Computed values

Q: What does PET-OMat-S+D3(BJ) (machine-learned potential) give for BaSrZrS2Te2 in Cmcm (remark: doubtful: the cell and its end members may not have kept one structure)?
A: The energy of mixing from Ba2ZrS2Te2 and Sr2ZrS2Te2 in the I4/mmm structure is 4.354 meV/atom.

Q: What does r2SCAN give for BaSr3Zr2S4Te4 in Amm2 (remark: doubtful: the cell and its end members may not have kept one structure)?
A: The energy of mixing from Ba2ZrS2Te2 and Sr2ZrS2Te2 in the I4/mmm structure is 2.861 meV/atom.